First-principles data

AsS3Sc in Pnma, #62
functional: DFT (r2SCAN)
mass density: 3.39 g/cm³
formation energy with respect to competing phases: 68 meV per atom
E_coh per atom: 4.27 eV atom⁻¹

AlCNSi in P3m1, #156
functional: G0W0@r²SCAN
theoretical G0W0+SOC direct band gap: 5.86 eV
theoretical difference between the direct and fundamental band gaps (G0W0+SOC): 0.94 eV

C15 Be2Cu
functional: DFT (r2SCAN)
B_0: 146 GPa

L12 Au3Pt in Pm-3m, #221
functional: DFT (r2SCAN)
B_0: 178 GPa

trifluorosulfonium tetrafluoroborate in Pnma, #62
functional: HSE06+D3
theoretical E_g: 6.84 eV

As2Be4Te in I-4m2, #119
functional: hybrid DFT (HSE06)
theoretical min. direct gap: 1.70 eV

(011)-oriented InNi2O7Y surface in Imma, #74, no spin
functional: r²SCAN+U
remark: may be polar
surface energy per unit area: 1.45 J m⁻²

O8SrTa3 in Cmmm, #65
functional: DFT (r2SCAN)
magnetic moment per atom: 0.00 Bohr magnetons per atom

AsBe2Li2P in P4/nmm, #129
functional: DFT (r2SCAN)
modulus of elasticity in shear: 41 GPa
Young's modulus E: 101 GPa

BePt4S5 in I-4m2, #119, temperature: 300
functional: hybrid DFT (HSE06)
lattice thermal conductivity along the c axis at 300 K (BTE, HSE06): 28.54 W/(m·K)

CuPd3O4 in Pmna
functional: Slack's formula on r²SCAN+U's elastic constants
phonon thermal conductivity at T = 300 K (Slack model): 1.0 W/(m·K)

NaNO2 in Imm2, (110) surface
functional: r²SCAN+rVV10
E_vac − E_VBM: 5.90 eV

titanium sesquioxide in Pnma, #62
functional: r²SCAN+U
site magnetic moment (max.): 0.74 μ_B
saturation magnetisation μ_0M_s: 0.44 T
FM stabilisation energy against the most favourable competing order: 2.3 meV per magnetic atom

Cd3MgTe4 in P-43m, #215
functional: r²SCAN+rVV10, harmonic
lowest cell-doubling phonon frequency (r2SCAN, negative if imaginary): 27 cm-1
r2SCAN wavenumber of the highest optical mode at Γ excluding the non-analytical term: 250 cm-1
r2SCAN-calculated lowest optical vibrational frequency at Γ (minus sign for imaginary modes): 33 cm-1
r2SCAN phonon frequency averaged over all modes: 116 cm-1
zero-point vibrational energy (ZPVE) from the r2SCAN meta-GGA: 21.6 meV per atom
ratio of upper to lower edge energy of the lowest-energy phonon gap with the r2SCAN meta-GGA (taken as 1 if gapless): 1.54

indium(III) arsenide in Pa-3, #205, temperature: 300, grain: 50
functional: Boltzmann equation in PET-MAD, on a structure that the potential relaxed and DFT didn't
mean lattice thermal conductivity κ_L at 300 K (BTE, machine learning potential): 10.98 W/(m·K)
κ_ph at 300 K along the most thermally conductive direction, from the BTE using a machine learning potential (MLP): 10.98 W/(m·K)
lattice thermal conductivity along the least conductive direction at 300 K (BTE, machine-learned potential): 10.98 W/(m·K)
highest-to-lowest directional ratio of lattice thermal conductivity κ_l at 300 K obtained by solving the BTE with a machine learning potential (MLP): 1.00
direction-averaged LTC in the isotopically pure limit at 300 K (MLP-based phonon BTE): 10.99 W/(m·K)
mode-averaged relative phonon linewidth ⟨Γ/ω⟩ (MLFF + BTE, 300 K): 1.29 %
experiment: InAs (F-43m): thermal conductivity = 0.26 W/(cm K) (300 K)

C2GaN4Na in Pnma, #62
functional: r²SCAN+rVV10
modulus of elasticity in shear: 23 GPa
Young's modulus E: 59 GPa